NaCs2SbI6 (P2_1/c) was studied in HSE06, where its calculated E_gap equals 2.69 eV.
potassium tetrafluorocuprate(II) (K2CuF4) (Cmce) was studied in r2SCAN, where its calculated E_gap equals 1.41 eV.
Within HSE06, BiCs3Te4 (P1) is found to have a calculated E_gap of 1.63 eV.
Within r2SCAN+rVV10, WCrO6 (P2_1) is found to have a calculated E_gap of 2.02 eV.